{"compound": "amorphous N₄₀O₂₀Si₄₀", "system": "In at the Si position", "method": "DFT-HSE06", "remark": "this method failed its lab check in oxides; a learned potential made the glass; the carrier often lies away from the defect", "site-to-site spread (1σ) of the (-1/-2) transition level above the valence band maximum [eV]": 0.69}
{"compound": "amorphous InGaZnO4", "system": "interstitial Pt", "method": "DFT-HSE06", "remark": "this method failed its lab check; a learned potential made the glass; often metastable", "site-to-site spread (1σ) of the (+2/+1) transition level above the valence band maximum [eV]": 0.39}
{"compound": "amorphous Ga₄₀O₆₀", "system": "P at the O position", "method": "DFT-HSE06", "remark": "this method failed its lab check; a learned potential made the glass", "site-to-site spread (1σ) of the (+1/0) transition level above the valence band maximum [eV]": 0.49, "site-to-site spread (1σ) of the (0/-1) transition level above the valence band maximum [eV]": 0.21, "site-to-site spread (1σ) of the (+1/-1) transition level above the valence band maximum [eV]": 0.32}
{"compound": "amorphous In₄₀O₆₀", "system": "Pd at the In position", "method": "DFT-HSE06", "remark": "this method failed its lab check; a learned potential made the glass", "site-to-site spread (1σ) of the (+1/0) transition level above the valence band maximum [eV]": 0.29, "site-to-site spread (1σ) of the (0/-1) transition level above the valence band maximum [eV]": 0.22}